First-principles data

LaRhC2 (P41); r2SCAN; density ρ 7.27 g/cm3; cohesive energy per atom 6.60 eV per atom; electronic density of states at the Fermi level N(EF) 0.063 per eV per atom
VFe2Co3Pd6 (P4/mmm); r2SCAN; density ρ 10.16 g/cm3; E_compound − E_competing phases 65 meV per atom; cohesive energy per atom 4.53 eV per atom; electronic density of states at the Fermi level N(EF) 0.87 per eV per atom
Ag3ZrO4 (C2/m); r2SCAN; density ρ 6.33 g/cm3; E_compound − E_competing phases 70 meV per atom; cohesive energy per atom 4.62 eV per atom
ZrVGe (P4/nmm); r2SCAN; density ρ 7.00 g/cm3; cohesive energy per atom 5.50 eV per atom; electronic density of states at the Fermi level N(EF) 0.433 per eV per atom
MgHf18N12S15 (Cm); r2SCAN; density ρ 8.72 g/cm3; E_compound − E_competing phases 34 meV per atom; cohesive energy per atom 6.61 eV per atom; electronic density of states at the Fermi level N(EF) 0.25 per eV per atom
LiTa3O3 (Pm-3m); r2SCAN; density ρ 12.68 g/cm3; E_compound − E_competing phases 314 meV per atom; cohesive energy per atom 6.65 eV per atom; electronic density of states at the Fermi level N(EF) 0.51 per eV per atom
KGe2(AsO4)3 (R-3); PBEsol; density ρ 4.32 g/cm3; E_compound − E_competing phases 30 meV per atom
Ni8OSe15 (Cm); r2SCAN; density ρ 6.34 g/cm3; E_compound − E_competing phases 70 meV per atom; cohesive energy per atom 3.56 eV per atom
Na5WSbSe2S6 (I-4); r2SCAN; density ρ 3.26 g/cm3; E_compound − E_competing phases 13 meV per atom; cohesive energy per atom 3.51 eV per atom
magnesium cyanamide (R-3m); r2SCAN+rVV10; density ρ 2.48 g/cm3; E_compound − E_competing phases -324 meV per atom; cohesive energy per atom 5.57 eV per atom
MnTa3O6 (P6322); r2SCAN; density ρ 9.45 g/cm3; E_compound − E_competing phases 121 meV per atom; cohesive energy per atom 6.91 eV per atom; electronic density of states at the Fermi level N(EF) 0.20 per eV per atom
CsTi21AlSn6Bi4 (Amm2); r2SCAN+rVV10; density ρ 6.46 g/cm3; E_compound − E_competing phases 44 meV per atom; cohesive energy per atom 4.54 eV per atom; electronic density of states at the Fermi level N(EF) 0.72 per eV per atom
InAlSb2 (P-4m2); r2SCAN+rVV10; density ρ 5.04 g/cm3; E_compound − E_competing phases 8 meV per atom; cohesive energy per atom 3.21 eV per atom
ZrCuSb2 (Pmmn); r2SCAN; density ρ 7.74 g/cm3; E_compound − E_competing phases 101 meV per atom; cohesive energy per atom 4.04 eV per atom; electronic density of states at the Fermi level N(EF) 0.44 per eV per atom
Ba24Zr3TcO31F (P4mm); r2SCAN; density ρ 5.56 g/cm3; E_compound − E_competing phases 86 meV per atom; cohesive energy per atom 5.58 eV per atom
LiCd2Zn2AlS6 (I-42d); r2SCAN+rVV10; density ρ 3.81 g/cm3; E_compound − E_competing phases 7 meV per atom; cohesive energy per atom 3.55 eV per atom
Ti3Au2C2 (R-3m); PBEsol; density ρ 10.19 g/cm3; E_compound − E_competing phases 0 meV per atom; electronic density of states at the Fermi level N(EF) 0.45 per eV per atom
NbGeSb (P4/nmm); r2SCAN; density ρ 8.32 g/cm3; cohesive energy per atom 4.66 eV per atom; electronic density of states at the Fermi level N(EF) 0.23 per eV per atom
TaSbO4 (Pnna); r2SCAN; density ρ 7.42 g/cm3; E_compound − E_competing phases -34 meV per atom; cohesive energy per atom 6.07 eV per atom; vs lab value: TaSbO4 (stibiotantalite, Pna21): density = 7.46 g/cm³
PbCdTeO6 (P312); r2SCAN+rVV10; density ρ 7.55 g/cm3; E_compound − E_competing phases 27 meV per atom; cohesive energy per atom 3.83 eV per atom
Hf2Fe3Si (P6_3/mmc); r2SCAN; density ρ 10.80 g/cm3; E_compound − E_competing phases -13 meV per atom; cohesive energy per atom 5.71 eV per atom; electronic density of states at the Fermi level N(EF) 0.35 per eV per atom
CoNi2Cu4 (R-3m); r2SCAN; density ρ 9.24 g/cm3; E_compound − E_competing phases 20 meV per atom; cohesive energy per atom 4.22 eV per atom; electronic density of states at the Fermi level N(EF) 0.61 per eV per atom
delafossite silver aluminate (R-3m); r2SCAN; density ρ 6.30 g/cm3; E_compound − E_competing phases -59 meV per atom; cohesive energy per atom 5.21 eV per atom
HoGa3 (Pm-3m); HSE06; density ρ 8.19 g/cm3; E_compound − E_competing phases 16 meV per atom; vs lab value: HoGa3 (δ, β-PuAl3 type, P63/mmc): density = 8.26 g/cm³ (X-ray diffraction)